PBEsol gives the band of the C-C stretch of CH3 bonded to C (mixed with the N-C stretch of CH2 bonded to C and N; the lower in wavenumber of 2 such; 2 modes per cell) at the reacting site after the step O-H* + O-Hf(NEtMe)3* → (O)2Hf(NEtMe)2* + HNEtMe (earlier: Hf(NEtMe)4 binds at O-H and loses NEtMe as HNEtMe) on a-SiO2 surface at a coverage of 4.1 OH/nm² (A_cell = 1.5 nm²) (remark: not checked against measurements; one small patch, and a learned potential made the glass; the product may have lower forms; rough, from few k-points) an IIR per cell (in-plane, x + y) of 64 km/mol. PBEsol predicts that the band of the symmetric Al-Si stretch of Si bonded to three Al and two C (mixed with the motion of the slab's own bonds; one mode per cell) at the reacting site after the step SiMe3* → SiMe2* + Me* (earlier: SiMe3(NMe2) dissociates at its bond to NMe2) on bare Al(111) surface (A_cell = 1.1 nm²) (remark: not checked against measurements; the product may have lower forms) has an IR band intensity per simulation cell (electric field along the surface normal) of 0.0 km/mol. rev-vdW-DF2 gives the band of the bend of SiH bonded to two Si and Sn (the lower in wavenumber of 2 such; one mode per cell) at the reacting site before the step H* + H* → H2(g) (at neighbouring atoms of two dimers in one row (Si-H and Sn-H)) on H-covered Si(001)-2×1 (2.4 nm² cell) (remark: not checked against measurements) an IR band intensity per simulation cell (electric field along the surface normal) of 0.1 km/mol. rev-vdW-DF2 predicts that the band of the symmetric stretch of H bonded to B and Ru (the lower in wavenumber of 2 such; one mode per cell) at the reacting site after the step BH3 → BH2* + H* on bare Ru(0001) surface (A_cell = 1.0 nm²) (remark: not checked against measurements; the product may have lower forms) has an IR band intensity per simulation cell (electric field along the surface normal) of 0.0 km/mol. rev-vdW-DF2 predicts that the band of the Si-H stretch of SiH bonded to four Mo (one mode per cell) at the reacting site after the step SiH3* → SiH2* + H* (earlier: SiH4 dissociates at its bond to H) on bare Mo(110) surface (A_cell = 1.1 nm²) (remark: not checked against measurements; the product may have lower forms) has an IR band intensity per simulation cell (electric field along the surface normal) of 34 km/mol. r²SCAN+rVV10 predicts that the band of the O-H stretch of hydrogen-bonded OH bonded to two Al (the lower in wavenumber of 2 such; one mode per cell) at the reacting site after the step O-H* + MoOCl4 → O-MoOCl3* + HCl on surface-hydroxylated α-Al2O3(0001) with bridge-bonded OH at an areal density of 15.3 nm⁻² (A_cell = 1.4 nm²) (remark: not checked against measurements; the product may have lower forms) has an IR band intensity per simulation cell (electric field along the surface normal) of 78 km/mol. rev-vdW-DF2 gives the band of the symmetric N-H stretch of weakly hydrogen-bonded NH2 bonded to Si (3 modes per cell) at the reacting site before the step N-H* + RuCp2 → N-Ru(C5H5)* + CpH on β-Si3N4(0001) with 6.0 NH2 and 6.0 NH per nm² (1.5 nm² cell) (remark: not checked against measurements) an IR band intensity per simulation cell (electric field along the surface normal) of 0.1 km/mol. r²SCAN+rVV10 predicts that the band of the Ga-O stretch of O bonded to Ga and Si (one mode per cell) at the reacting site after the step O-SiH3* + H2O → O-SiH2(OH)* + H2 (earlier: SiH3(NiPr2) binds at O-H and loses NiPr2 as HNiPr2) on a-InGaZnO4 surface at a coverage of 6.9 OH/nm² (A_cell = 1.2 nm²) (remark: not checked against measurements; one small patch, and a learned potential made the glass; the product may have lower forms) has an IR band intensity per simulation cell (electric field along the surface normal) of 3.6 km/mol.